Calculated properties

Formula  Symmetry  Case  Theory  Remark  Result
2H-molybdenum(IV) telluride  -  Mg_Mo  r2SCAN+rVV10  the spin is unsure  number of unpaired spins in charge state +1 1; number of unpaired spins in charge state -2 2; μ_Mg in the PAW sphere at defect charge state q = +1 0.00 μ_B; μ_Mg in the PAW sphere at defect charge state q = -2 0.00 μ_B
Ga-site vacancy close to the interface of Si₃N₄ on the polar Al₀.₂₅Ga₀.₇₅N faces  -  3.9 Å deep in Al₀.₂₅Ga₀.₇₅N from interface 2, the N-polar (0001̄) face of Al₀.₂₅Ga₀.₇₅N in contact with Si₃N₄, 4-fold N coordinated  TASK  one site in one model; a nearby site is lower; a lower state of another sort isn't counted; the same calculation in HSE06 missed its lab check  effective electron correlation energy, U_eff, of the defect in charge state 0 0.61 eV
gaseous MoO2Cl(OMe)  -  name: chloro(methoxo)dioxomolybdenum  G0W0@ωB97X-D3(BJ)//ωB97X-D3(BJ)  not checked against measurements  ionization energy of occupied level 13, counted from the highest, degenerate levels grouped 28.5 eV; ionization energy of occupied level 14, counted from the highest, degenerate levels grouped 31.6 eV
indium gallium oxide (amorphous, 1 In per 2 Ga)  -  O atom (of a hydroxyl; neighbours In at 2.16 Å (which has 6 O), In at 2.20 Å (5 O), Ga at 2.26 Å (6 O); H at 0.989 Å; 0.99 Å from the defect) at interstitial H (charge +1; as a hydroxyl; nearest metals Ga at 2.3 Å, In at 2.5 Å, In at 2.5 Å, Ga at 2.7 Å and Ga at 2.9 Å)  LAK with a full core hole on r2SCAN geometries  such values missed their lab check; a learned potential made the glass  E_onset(with defect) − E_onset(without defect) for the same atom's O K-edge absorption 1.57 eV; O K-edge XAS spectral centroid relative to that of the same atom in the absence of the defect 0.73 eV
the reaction Al(CH3CH(CH2)CH3)Cl* → Al(CH3CH(CH2)CH3)* + Cl* on Al/Cu-terminated η2-CuAl(001) (axes b < c < a)  -  -  rev-vdW-DF2  this method puts whole depositions too far uphill  Δ_rE for separately adsorbed species 0.12 eV
6-layer WSe₂ multilayer stacked AbA BcB CaC AbA CaC BcB from the bottom up  -  site letters run upward through the stack, cations lowercase and anions uppercase  HSE06 on r2SCAN+rVV10 geometries  not checked against measurements  ΔV (electrostatic potential averaged over atomic sites, layer 2 − layer 1, counted from the bottom) -37.3 mV; ΔV (electrostatic potential averaged over atomic sites, layer 3 − layer 2, counted from the bottom) -46.1 mV; ΔV (electrostatic potential averaged over atomic sites, layer 4 − layer 3, counted from the bottom) -45.2 mV; ΔV (electrostatic potential averaged over atomic sites, layer 5 − layer 4, counted from the bottom) 44.9 mV; ΔV (electrostatic potential averaged over atomic sites, layer 6 − layer 5, counted from the bottom) 37.3 mV
amorphous In-Ga-Zn oxide (In:Ga:Zn = 1:3:6)  -  H atom (neighbours Zn at 1.66 Å (which has 3 O), Zn at 1.68 Å (3 O); nearest O at 2.78 and 2.96 Å) at an O vacancy holding one H (charge +1; as H on metal; the missing O was bonded to 4 Zn; nearest metals Zn at 2.0 Å, Zn at 2.0 Å, Zn at 2.9 Å, Zn at 2.9 Å and Zn at 3.3 Å)  LAK on r2SCAN geometries  such values missed their lab check, which had only other elements; a learned potential made the glass  ²H C_Q 0.050 MHz; asymmetry parameter η of the electric field gradient tensor 0.88
CH₂CH(CH₂)O(ads) → CH₂CH(CH)O(ads) + H(ads) on the Rh(100) surface  -  -  rev-vdW-DF2  this method missed its lab check  activation barrier relative to the adsorbed reactant 0.67 eV
the reaction CH2CF2* → CHCF2* + H* on Ir(100)  -  -  harmonic transition-state theory on rev-vdW-DF2  this method missed its lab check on barriers  log10(k_f/s⁻¹) at 200 °C 9.6; log10(k_f/s⁻¹) at 300 °C 10.2; log10(k_f/s⁻¹) at 400 °C 10.6; log10 of the reverse reaction rate per site in s⁻¹ at unit coverages and 300 °C 7.4; log10 of the reaction probability per incident gas molecule at 300 °C 0.0
initially clean TiN(100) with 2.8 H atoms added per nm²  -  recoil ejection of TiH from the surface, TiH launched as a whole with 8.873 eV along the outward normal, its Ti having 5 bonds to surface N and lying 1.74 Å below the outermost atom, 0.71 nm² surface cell, T = 0 K, single trajectory  r2SCAN molecular dynamics  -  magnetisation integrated within the TiH group's atomic spheres at t = 8.8 fs 0.00 μ_B; magnetisation integrated within the TiH group's atomic spheres at t = 19.3 fs 0.72 μ_B; magnetisation integrated within the TiH group's atomic spheres at t = 29.8 fs 1.24 μ_B; magnetisation integrated within the TiH group's atomic spheres at t = 44.8 fs 1.59 μ_B; magnetisation integrated within the TiH group's atomic spheres at t = 64.3 fs 1.95 μ_B; magnetisation integrated within the TiH group's atomic spheres at t = 91.3 fs 2.01 μ_B
In interface diffusion at the Cu(111) ∥ TaN(0001) CSL interface (WC-type TaN, N termination)  -  domain-matched at 4:3 surface unit cells, 30° twist, TaN carrying strains of -0.6% and -0.6%  r²SCAN  this method missed its lab check; an idealized interface  Q = E_f + E_m along [1̄01] (E_f = 0 if no defect must form) 0.82 eV; Q = E_f + E_m along [12̄1] (E_f = 0 if no defect must form) 0.82 eV; activation energy in the easiest direction minus the bulk value -0.87 eV; activation energy of the triple product sδD_gb minus that of bulk diffusion (easiest direction) -0.86 eV
HfSiO4  I41/amd  B on Si's site next to a vacancy of O, charge 0, spin 1/2, about Cs symmetry, nucleus: Hf with 7 O at 2.10 to 2.29 Å, 3.61 Å from the atom with the most spin  DD-PBE0 on HSE06 geometries  -  spin density integrated over the atom's Voronoi cell 0.261 electrons
SiMe3Cl adsorbed on Ge(110), with one H on each top Ge atom  -  non-dissociative adsorption, θ = 0.74 nm⁻²  r2SCAN+rVV10  -  adsorbate charge state from Bader charge analysis (net charge, electron gain negative) -0.01 e; adsorption-induced vacuum level shift -0.26 eV
reaction Al(EtCp)(CH3)2* → Al(CH3)2* + (EtCp)* on Al-terminated NiAl(100)  -  -  rev-vdW-DF2  this method puts whole depositions too far uphill; an adsorbate's ring lies on the surface, and has nearly left its metal  Δ_rE for separately adsorbed species -0.64 eV
wurtzite gallium mononitride  P6₃mc  (V_N–Be_Ga) defect complex, trigonal C_3v center, charge q = 0  RPBE at r2SCAN's lattice  -  average Be–N bond length over 3 bonds to the defect Be 1.696 Å
complexation equilibrium [Cu(H₂O)₆]²⁺ + C₄H₅NO₄²⁻ ⇌ [Cu(C₄H₅NO₄)(H₂O)₂] + 4 H₂O in water  -  ligand, in any protonation state: L-aspartate  ωB97M-V/SMD//B3LYP-D4 with 12 explicit outer waters  this method missed its lab check; the method's mean absolute error on like measurements is 2.5 log units  log K for binding at 25 °C 14.4; standard molar Gibbs energy of reaction at 25 °C -82.2 kJ mol⁻¹
the reaction Pt(CO)* → Pt* + CO* on Pt(111)  -  -  harmonic transition-state theory on RPBE//rev-vdW-DF2  -  log10(k_f/s⁻¹) at 200 °C 3.7; log10(k_f/s⁻¹) at 300 °C 5.3; log10(k_f/s⁻¹) at 400 °C 6.3; log10 of the reverse reaction rate per site in s⁻¹ at unit coverages and 300 °C 10.6
GaN with Si₃N₄ films on its polar faces  -  Ga atom (bonded to 3 N at 1.94 to 1.97 Å; 1.9 Å from the defect's centre; 4.0 Å into the GaN from the interface at the N face (000-1) of GaN) at an N vacancy (charge +1; 3.3 Å into the GaN from the interface at the N face (000-1) of GaN) in a stack  PBEsol ΔSCF on HSE06 geometries  atoms' shifts narrowly missed their lab check; one small model of the interface  Ga 2p binding energy shift referenced to the average in the interior of defect-free GaN 0.42 eV; initial-state contribution to the Ga 2p core-level shift relative to the mean line position inside defect-free GaN 0.83 eV; Ga 2p CLS, final-state term (zero at the mean line inside defect-free GaN) -0.41 eV
the reaction CH2CCCCH* → CH2CCC* + CH* on Co/Si-terminated CoSi2(110)  -  -  r2SCAN+rVV10//rev-vdW-DF2  not checked against measurements  Δ_rE for separately adsorbed species 0.05 eV
In₂O₃ in the amorphous phase  -  O atom (neighbours In at 2.01 Å (which has 6 O), In at 2.05 Å (6 O), In at 2.11 Å (6 O)), pristine, quenched model 7, 1 eV broadening, energies calibrated against the measured ZnO peak  LAK with a full core hole on r2SCAN geometries  such values missed their lab check; a learned potential made the glass  X-ray absorption onset E_onset at the O K edge (0.25 Mb criterion) 531.34 eV; centroid energy of the O K-edge absorption spectrum between 528 and 548 eV 538.34 eV; O K-edge XANES peak energy (peak 1 of 2) 533.9 eV; E_peak (O K-edge XAS, 2nd of 2 peaks) 539.4 eV
La_Ti substitutional defect in amorphous TiSi  -  averaged over sites  r²SCAN  a learned potential made the glass  QTAIM charge of La 0.96 e; V_B(La) 19.8 Å3; atomic magnetic moment of La 0 μ_B; nearest-neighbour distance from La 2.82 Å
indium zinc oxide (amorphous, 1 In per 5 Zn)  -  O atom (bonded to 5 Zn; to 4 Zn without the defect; 3.60 Å from the defect) at interstitial H (charge -1; as a hydroxyl; nearest metals Zn at 2.5 Å, Zn at 2.5 Å, Zn at 2.5 Å, Zn at 2.6 Å and Zn at 3.1 Å)  HSE06 on r2SCAN geometries  such values missed their lab check; a learned potential made the glass; it may ionize in a larger cell; metals trap two of the electrons, and in HSE06 such forms are almost never as stable as charge +1  C_Q (e²qQ/h) of ¹⁷O 2.56 MHz
gaseous W(NO)  -  name: nitrosyltungsten  binary-encounter-Bethe (BEB) theory on G0W0 levels//ωB97X-D3(BJ)  not checked against measurements; a ground state's spin is unsure; spin-contaminated  total electron-impact ionization cross section at 10 eV 1.04 Å²; total electron-impact ionization cross section at 12 eV 2.23 Å²; total electron-impact ionization cross section at 15 eV 3.74 Å²; total electron-impact ionization cross section at 20 eV 5.97 Å²; total electron-impact ionization cross section at 30 eV 8.60 Å²; total electron-impact ionization cross section at 50 eV 10.4 Å²
CH₃CH₂I dissociation to C₂H₅ + I on Ru(0001) with 4.9 preadsorbed C₂H₅ per nm²  -  supercell area of 1.02 nm²  r2SCAN+rVV10//rev-vdW-DF2  not checked against measurements; the layer has a lower arrangement that the search missed; the search may have missed a lower arrangement of the layer  Δ_rE for separately adsorbed species -1.74 eV
Nb₄N₃  I4/mmm  Pt_N, lowest-energy inequivalent site, rich limits bounded by the elemental phases or spontaneous vacancy formation, competing compounds not considered  PBEsol on r2SCAN geometries  not checked against measurements  Pt impurity formation energy in the Nb-rich limit, referenced to bulk Pt 4.12 eV; Pt impurity formation energy in the N-rich limit, referenced to bulk Pt 6.84 eV
interstitial B inside the layer in free-standing monolayer 1T-SnS2  -  -  HSE06  depends on the cell's size; not checked against measurements  q = 0 formation energy w.r.t. α-B 1.25 eV
splitting of the Si–O linkage of Si(NH₂)₃-OSiH₃ (a molecular model of silicon oxynitride) by H₃PO₄ acting with the H₃O⁺ cation in aqueous media  -  3 additional explicit water molecules, 1 M preassociated etchant, alternative associative pathway, not the lowest path found  LC-ωPBE-D3(BJ)/SMD//B3LYP-D4  this method missed its lab check; a structure keeps a stray imaginary mode  largest free energy barrier at 25 °C measured from the reactants or any preceding minimum 78.4 kJ mol⁻¹
N_O near the Al₂O₃/GaN(0001) interface  -  2.7 Å into the amorphous Al2O3 from interface 1, the Ga face, (0001), of GaN against Al2O3, at a site bonded to 3 Al, Fermi level at the VBM of GaN, against N2 molecules and O2 molecules  r²SCAN  one site in one model; includes a wider rearrangement of the stack; not converged with the cell's size; not checked against measurements  E_form(q = +1) 5.41 eV
oxygen vacancy with incorporated nitrogen near the interface between amorphous ZrO₂ and the amorphous Al₂O₃ beneath it  -  0.1 Å into the a-Al₂O₃ from interface 1  HSE06  one site in one model; the defect moves or rebonds away from this site; its depth differs with its charge  net spin polarization N↑ − N↓ in charge state +4 1 μ_B; nearest-neighbour distance of the N atom (N–O), q = +4 1.273 Å; IAO charge of the N atom, charge state +4 0.13 e; highest Hirshfeld atomic spin density, on N, q = +4 0.53 μ_B
hexagonal lanthanum sesquioxide  -  Bi_La, μ_tot(q = +2) = 0 μB, μ_tot(q = +1) = 1 μB  HSE06  one charge is never the lowest (negative U); such energies were too low in their lab check  vertical luminescence energy for conduction-band electron capture, initial defect charge +2 1.82 eV
bixbyite yttrium sesquioxide  -  (Oᵢ–Oᵢ) defect complex, charge -1, spin 1/2, about C1 symmetry, nucleus: O with 1 O at 2.22 Å and 4 Y at 2.26 to 2.39 Å, part of the defect and with the most spin  r2SCAN on HSE06 geometries  this charge is never the stable one; in a test radical the isotropic part was over 25% off the all-electron value  a_iso(¹⁷O) -89.9 MHz; ¹⁷O anisotropic hfi parameter (A∥ − a)/2 -84.3 MHz
monoclinic hafnium(IV) oxide  P2₁/c  (Cuᵢ–N_O) defect complex, charge -1, spin 1/2, on the O site with 4 Hf at a mean 2.20 Å, about C1 symmetry, nucleus: Hf with 7 O at 2.07 to 2.29 Å and 1 Cu at 2.68 Å, 2.68 Å from the atom with the most spin  PBEsol on HSE06 geometries  this charge is never the stable one  spin density integrated over the atom's Voronoi cell 0.142 electrons